HSE06 ΔSCF on r²SCAN geometries run on cubic scandium oxide [Ia-3], V_Sc–V_O pair, charge -3, on the Sc site with 6 O at 2.12 Å, atom: Sc with 5 O at 2.07 to 2.23 Å, 2.0 Å from the defect (remark: such values missed their lab check, which had only other elements) finished: core-level Sc 2p binding-energy shift (relative to the same site in the perfect crystal) = -2.33 eV, core-level Sc 2p binding-energy shift (relative to the mean over Sc's sites in the perfect crystal) = -2.36 eV